* 4H-silicon carbide (P6₃mc), V_Si–Sc_Si, both defects at cubic (k) sites of the Si sublattice, net magnetic moment 2 μB at q = -1 and 3 μB at q = -2, not the lowest-energy form but a metastable one at q = -2: DFT-r2SCAN (remark: the same atoms are lower as another defect; the spin is unsure; a lower electronic state was found; the pair isn't bound at some charges; one vibration describes it poorly; such values missed their lab check) electron–phonon coupling strength (Huang–Rhys factor) in charge state -1, from the geometry of charge state -2 13, effective phonon energy at charge -1, -1/-2 configuration coordinate 20 meV, electron–phonon coupling strength (Huang–Rhys factor) in charge state -2, from the geometry of charge state -1 45, effective phonon energy at charge -2, -1/-2 configuration coordinate 38 meV